Simulation summary

formula	symmetry	case	theory	result
LiLaPbP2	Pmmm	-	PBE	electronic DOS in a window of about ±0.2 eV centered on the Fermi energy 0.305 states/eV per atom
boron nitride	-	two-dimensional structure	HSE06@PBE	IP 6.6 eV
CoFePt	C2/m	(100)-plane biaxial strain: +3%	MACE-MPA-0 (machine-learned potential)	average volume per atom 14 Å3/atom
GaGeSbSe<sub>4</sub>	I-4m2	at a pressure of 6 GPa	CHGNet 0.3.0 (machine-learned potential)	average volume per atom 22 Å3/atom